NiSrSi2 in R3m, No. 160, (11-20)-oriented surface, thickness t = 3.9 Å by r2SCAN meta-GGA => near-Fermi-level density of states (DOS, window half-width ≈ 0.2 eV) 0.604 states/eV per atom
AlCu2Sc3 in P4/mmm, No. 123, (101)-oriented surface, thickness t = 9.2 Å by r2SCAN meta-GGA => near-Fermi-level density of states (DOS, window half-width ≈ 0.2 eV) 1.021 states/eV per atom